Task: estimate the optB88-vdW//rev-vdW-DF2 result for adsorbed Si$_{2}$H$_{6}$ on Ru(0001) with preadsorbed O at 5.9 atoms/nm² (A = 1.02 nm²) (remark: the same calculation in rev-vdW-DF2 missed its lab check on clean surfaces; an adsorbate has partly split; it may split as it lands).
Answer: energy of adsorption (negative = exothermic) -3.49 eV

Task: estimate the ωB97M-V//r2SCAN+rVV10 result for InCl$_{3}$ on Si(100)(2×1) with a single OH and a single H on each dimer, the OH groups aligned on one side of the row (undissociated, 0.85 molecules/nm²) (remark: not checked against measurements; counts from the monomer, though the vapour can be largely dimers).
Answer: adsorption energy, defined as E(adsorbate/surface) − E(surface) − E(free adsorbate) -1.54 eV

Task: estimate the HSE06-D3//r2SCAN+rVV10 result for adsorbed SiH$_{4}$ on TMS-capped α-cristobalite SiO$_{2}$(101), 2.4 O-TMS/nm² and 2.4 OH/nm² (undissociated, 0.61 molecules/nm²) (remark: not checked against measurements; one of several forms of this termination).
Answer: adsorption energy, defined as E(adsorbate/surface) − E(surface) − E(free adsorbate) -0.35 eV

Q: What does RPBE-D3//r2SCAN+rVV10 give for CoCp(CO)2 adsorbed on amorphous InGaZnO4 with 6.9 OH per nm² (undissociated, 0.86 molecules/nm²) (remark: not checked against measurements; one small patch, and a learned potential made the glass; the surface is metastable, as it has a lower form)?
A: The adsorption energy, defined as E(adsorbate/surface) − E(surface) − E(free adsorbate) is -0.81 eV.

Task: estimate the r2SCAN+rVV10 result for SiH$_{3}$(NiPr$_{2}$)(ads) on β-Si$_{3}$N$_{4}$(0001), surface termination 6.0 OH/nm² + 6.0 NH/nm² (undissociated, 0.67 molecules/nm²) (remark: not checked against measurements; the surface is metastable, as it has a lower form).
Answer: adsorption energy, defined as E(adsorbate/surface) − E(surface) − E(free adsorbate) -0.77 eV

Task: estimate the HSE06-D3//r2SCAN+rVV10 result for atomic S adsorbed on fluorinated monoclinic HfO2(-111), with 18.3 F per nm² (coverage 0.76 per nm²) (remark: not checked against measurements; the surface is metastable, as it has a lower form; a bond of the surface opens).
Answer: adsorption energy, defined as E(adsorbate/surface) − E(surface) − E(free adsorbate) -1.33 eV

Q: What does vdW-DF2 give for iPrOH adsorbed on bare NiAl(110) (undissociated, 1.08 molecules/nm²) (remark: the same calculation in r2SCAN+rVV10 missed its lab check)?
A: The adsorption energy, defined as E(adsorbate/surface) − E(surface) − E(free adsorbate) is -0.65 eV.

Task: estimate the RPBE result for OH adsorbed on bare Ti(0001) (coverage 0.84 per nm², intact) (remark: the same calculation in r2SCAN+rVV10 missed its lab check; the slab's magnetism is unchecked; at best metastable, as a reacted form is lower in r2SCAN+rVV10).
Answer: adsorption energy, defined as E(adsorbate/surface) − E(surface) − E(free adsorbate) -5.14 eV

Q: What does RPA@PBEsol//r2SCAN+rVV10 give for HF-adsorbed hydroxylated m-ZrO$_{2}$ (-111) surface, 4.5 bridging OH groups/nm² (undissociated, 0.75 molecules/nm²) (remark: not checked against measurements; at best metastable, as a reacted form is lower in r2SCAN+rVV10)?
A: The adsorption energy, defined as E(adsorbate/surface) − E(surface) − E(free adsorbate) is -0.71 eV.

Task: estimate the r2SCAN+rVV10//rev-vdW-DF2 result for the NO/Rh(211) adsorption system (remark: the same calculation in rev-vdW-DF2 missed its lab check; the slab's lower magnetic state isn't used).
Answer: energy of adsorption (negative = exothermic) -2.94 eV and reaction energy to form it from the gases NH$_{3}$, H$_{2}$O and H$_{2}$ 1.52 eV

Task: estimate the r2SCAN+rVV10 result for 2,2,6,6-tetramethyl-3,5-heptanedione (enol) adsorbed on 4H-SiC(0001), with one OH on each top Si atom (coverage 0.56 per nm², intact) (remark: not checked against measurements; an idealized termination).
Answer: adsorption energy, defined as E(adsorbate/surface) − E(surface) − E(free adsorbate) -0.77 eV

Task: estimate the rev-vdW-DF2//r2SCAN+rVV10 result for HCl adsorbed on GaN(10-10), with one NH2 on each top Ga and one H on each top N (coverage 1.01 per nm², intact) (remark: not checked against measurements; at best metastable, as a reacted form is lower in r2SCAN+rVV10).
Answer: adsorption energy, defined as E(adsorbate/surface) − E(surface) − E(free adsorbate) -0.17 eV

Q: What does ωB97M-V//r2SCAN+rVV10 give for atomic Cl adsorbed on hydroxylated anatase TiO2(001), with 4.7 terminal OH per nm² (adsorbate loading of 0.78 per nm²) (remark: not checked against measurements; the real surface's reconstruction is left out)?
A: The adsorption energy, defined as E(adsorbate/surface) − E(surface) − E(free adsorbate) is -0.33 eV and the adsorption energy with respect to 1/2 Cl$_{2}$(g) is 0.92 eV.

Task: estimate the ωB97M-V//r2SCAN+rVV10 result for CF$_{2}$ on amorphous Al$_{2}$O$_{3}$ with 7.2 OH/nm² (undissociated, 0.90 molecules/nm²) (remark: not checked against measurements; one small patch, and a learned potential made the glass; the surface is metastable, as it has a lower form; at best metastable, as a reacted form is lower in r2SCAN+rVV10; a bond of the surface opens).
Answer: adsorption energy, defined as E(adsorbate/surface) − E(surface) − E(free adsorbate) -1.08 eV

Task: estimate the rev-vdW-DF2//r2SCAN+rVV10 result for Sn(NMe2)4 adsorbed on bare AlN(10-10) (undissociated, 0.59 molecules/nm²) (remark: not checked against measurements; at best metastable, as a reacted form is lower in r2SCAN+rVV10).
Answer: adsorption energy, defined as E(adsorbate/surface) − E(surface) − E(free adsorbate) -4.82 eV

Task: estimate the optB88-vdW//rev-vdW-DF2 result for CH$_{3}$Br on N-terminated ε-TaN(10-11) (remark: the same calculation in rev-vdW-DF2 missed its lab check).
Answer: energy of adsorption (negative = exothermic) -1.33 eV and reaction energy to form it from the gases CH$_{4}$, HBr and H$_{2}$ -0.59 eV

Task: estimate the RPBE-D3//r2SCAN+rVV10 result for SiMe3(NHSiMe3) adsorbed on bare InP(110) (undissociated, 0.68 molecules/nm²) (remark: the same calculation in r2SCAN+rVV10 missed its lab check).
Answer: adsorption energy, defined as E(adsorbate/surface) − E(surface) − E(free adsorbate) -0.75 eV

Task: estimate the ωB97M-V//r2SCAN+rVV10 result for aniline adsorbed on bare In0.5Ga0.5As(110) (undissociated, 0.69 molecules/nm²) (remark: the same calculation in r2SCAN+rVV10 missed its lab check; the alloy is an ordered stand-in).
Answer: adsorption energy, defined as E(adsorbate/surface) − E(surface) − E(free adsorbate) -1.46 eV

Q: What does RPA@PBEsol//r2SCAN+rVV10 give for Cl* on clean Mo(110) (adsorbate loading of 0.89 per nm²) (remark: not checked against measurements)?
A: The adsorption energy, defined as E(adsorbate/surface) − E(surface) − E(free adsorbate) is -3.99 eV.

Q: What does rev-vdW-DF2//r2SCAN+rVV10 give for AsH$_{3}$ adsorbed on a bare MgO(100) slab (undissociated, 0.71 molecules/nm²) (remark: not checked against measurements)?
A: The adsorption energy, defined as E(adsorbate/surface) − E(surface) − E(free adsorbate) is -0.24 eV.

Q: What does RPBE//rev-vdW-DF2 give for CH$_{3}$Cl/MoSi$_{2}$(10-11) (hexagonal phase, Si termination) (remark: the same calculation in rev-vdW-DF2 missed its lab check)?
A: The energy of adsorption (negative = exothermic) is 0.10 eV and the reaction energy to form it from the gases CH$_{4}$, HCl and H$_{2}$ is 1.04 eV.

Q: What does rev-vdW-DF2 give for CF3CHO adsorbed on Ir(111) (remark: this method missed its lab check)?
A: The energy of adsorption (negative = exothermic) is -1.14 eV and the formation energy w.r.t. H$_{2}$O(g) + CH$_{4}$(g) + HF(g) + H$_{2}$(g) is 3.66 eV.

Q: What does RPBE//rev-vdW-DF2 give for the CH$_{3}$CHCH$_{2}$/Co(0001) adsorption system (remark: the same calculation in rev-vdW-DF2 missed its lab check)?
A: The energy of adsorption (negative = exothermic) is -0.07 eV and the E$_{f}$ (vs. CH$_{4}$(g), H$_{2}$(g)) is 2.96 eV.